Compound & Space group & Case & Functional & ΔM_tot of the cell on adding one He atom [μ_B] \\
\hline
Pt4Pd2CsSi4 & I4/mmm, #139 & He(i) defect & DFT-r2SCAN & 0.00 \\